DFT results

PET-OMAD-S+D3(BJ) (machine-learned potential) predicts that Ba$_3$As$_2$P [P$\bar{6}$2m] has a C44 of 27.19 GPa, a ν$_H$ of 0.300, a speed of sound (longitudinal, polycrystalline) of 3.523 km s⁻¹, a speed of sound (shear waves, polycrystal) of 1.883 km s⁻¹ and a Debye temperature from elastic wave velocities of 196.6 K.
MACE-MPA-0 (machine-learned potential) gives Na2HfTeO6 [R-3] a C44 of 53.42 GPa, a ν$_H$ of 0.272, a speed of sound (longitudinal, polycrystalline) of 5.965 km s⁻¹, a speed of sound (shear waves, polycrystal) of 3.339 km s⁻¹ and a Debye temperature from elastic wave velocities of 479.9 K.
PET-MAD-S 1.6+D3(BJ) (machine-learned potential) gives LiGeP [P3m1] a C44 of 14.38 GPa, a ν$_H$ of 0.266, a speed of sound (longitudinal, polycrystalline) of 4.946 km s⁻¹, a speed of sound (shear waves, polycrystal) of 2.793 km s⁻¹ and a Debye temperature from elastic wave velocities of 350.6 K.
SevenNet-0 (machine-learned potential) gives MgGa$_2$ [R$\bar{3}$m] a C44 of 23.05 GPa, a ν$_H$ of 0.385, a speed of sound (longitudinal, polycrystalline) of 3.819 km s⁻¹, a speed of sound (shear waves, polycrystal) of 1.653 km s⁻¹ and a Debye temperature from elastic wave velocities of 198.8 K.
PBEsol predicts that ordered In$_{0.6}$Al$_{0.4}$As$_{0.6}$Sb$_{0.4}$ [R3m] has a C44 of 23.38 GPa, a ν$_H$ of 0.293, an empirically predicted hardness H$_V$ of 3.913 GPa, a speed of sound (longitudinal, polycrystalline) of 4.188 km s⁻¹, a speed of sound (shear waves, polycrystal) of 2.266 km s⁻¹ and a Debye temperature from elastic wave velocities of 246.4 K.
PET-OMAD-S+D3(BJ) (machine-learned potential) gives MgZn2S2Se [I-4m2] a C44 of 33.36 GPa, a ν$_H$ of 0.340, a speed of sound (longitudinal, polycrystalline) of 5.062 km s⁻¹, a speed of sound (shear waves, polycrystal) of 2.492 km s⁻¹ and a Debye temperature from elastic wave velocities of 303.4 K.
PBEsol predicts that CaVZnF$_6$ [P312] has a C44 of 38.34 GPa, a maximum local spin moment of 2.356 μB, a ν$_H$ of 0.352, a speed of sound (longitudinal, polycrystalline) of 5.470 km s⁻¹, a speed of sound (shear waves, polycrystal) of 2.611 km s⁻¹ and a Debye temperature from elastic wave velocities of 370.6 K.
MACE-MPA-0 (machine-learned potential) predicts that silver orthotellurate [R$\bar{3}$] has a C44 of 19.98 GPa, a ν$_H$ of 0.376, a speed of sound (longitudinal, polycrystalline) of 3.102 km s⁻¹, a speed of sound (shear waves, polycrystal) of 1.382 km s⁻¹ and a Debye temperature from elastic wave velocities of 186.9 K.
GFN1-xTB (tight binding) gives V4WC4 [I4/m] a C44 of 105.6 GPa, a ν$_H$ of 0.256, a speed of sound (longitudinal, polycrystalline) of 6.558 km s⁻¹, a speed of sound (shear waves, polycrystal) of 3.755 km s⁻¹ and a Debye temperature from elastic wave velocities of 591.0 K.
PET-OMAD-S (machine-learned potential) predicts that Ir$_2$B$_3$ [P6$_3$/mmc] has a C44 of 128.0 GPa, a ν$_H$ of 0.396, a speed of sound (longitudinal, polycrystalline) of 5.206 km s⁻¹, a speed of sound (shear waves, polycrystal) of 2.162 km s⁻¹ and a Debye temperature from elastic wave velocities of 338.8 K.
PET-MAD-S 1.6 (machine-learned potential) predicts that Sc$_2$AuIn [P4/mmm] has a C44 of 45.53 GPa, a ν$_H$ of 0.318, a speed of sound (longitudinal, polycrystalline) of 3.837 km s⁻¹, a speed of sound (shear waves, polycrystal) of 1.981 km s⁻¹ and a Debye temperature from elastic wave velocities of 239.6 K.
PET-OMat-S (machine-learned potential) gives KNaZnTe$_2$ [I$\bar{4}$m2] a C44 of 1.57 GPa, a ν$_H$ of 0.368, a speed of sound (longitudinal, polycrystalline) of 2.539 km s⁻¹, a speed of sound (shear waves, polycrystal) of 1.159 km s⁻¹ and a Debye temperature from elastic wave velocities of 121.8 K.
PET-MAD-S 1.6 (machine-learned potential) predicts that Ti$_2$ZnIn [P4/mmm] has a C44 of 83.03 GPa, a ν$_H$ of 0.272, a speed of sound (longitudinal, polycrystalline) of 5.053 km s⁻¹, a speed of sound (shear waves, polycrystal) of 2.828 km s⁻¹ and a Debye temperature from elastic wave velocities of 364.1 K.
PET-OMAD-S (machine-learned potential) gives AgCuZnSiSe$_4$ [I$\bar{4}$] a C44 of 31.76 GPa, a ν$_H$ of 0.345, a speed of sound (longitudinal, polycrystalline) of 4.212 km s⁻¹, a speed of sound (shear waves, polycrystal) of 2.050 km s⁻¹ and a Debye temperature from elastic wave velocities of 244.3 K.
PET-OMat-S (machine-learned potential) predicts that Rh$_3$CoGa$_2$ [P$\bar{3}$m1] has a C44 of 59.98 GPa, a ν$_H$ of 0.341, a speed of sound (longitudinal, polycrystalline) of 5.132 km s⁻¹, a speed of sound (shear waves, polycrystal) of 2.524 km s⁻¹ and a Debye temperature from elastic wave velocities of 353.3 K.
PET-OMat-S (machine-learned potential) predicts that ordered SrMg$_{0.5}$Zn$_{0.5}$ [P4/mmm] has a C44 of 18.71 GPa, a ν$_H$ of 0.242, a speed of sound (longitudinal, polycrystalline) of 3.480 km s⁻¹, a speed of sound (shear waves, polycrystal) of 2.030 km s⁻¹ and a Debye temperature from elastic wave velocities of 208.7 K.